Calculated properties

## AgBrF4 (space group I4/mcm)
r²SCAN results
formation energy per atom: -1.1 eV atom⁻¹

## iridium boride Ir10B (space group P3m1)
r²SCAN results
volume per atom: 14 Å3/atom

## K2O (space group I4/m)
HSE results
net magnetization: 0.0 μB/atom

## rocksalt silver(I) bromide (space group Fm-3m)
AFQMC on cohesion (with the RPA's size correction) results
AFQMC cohesive energy: 2.65 eV atom⁻¹
relative correlation contribution to the cohesive energy: 42 %
experimental value: cohesive energy = 119 kcal/mol, or 2.58 eV per atom (total bonding energy per mole of formula units)